Computed values

- Cu(111) on Ta2O5(100) (B-type pentoxide structure): r²SCAN+rVV10 interfacial distance 2.02 Å
- In (101) in contact with NiSi (011): r²SCAN+rVV10 work of separation 1.69 J/m^2, min(W_sep, 2γ_metal) 1.03 J/m^2, contact angle 0 degrees, interfacial distance 2.05 Å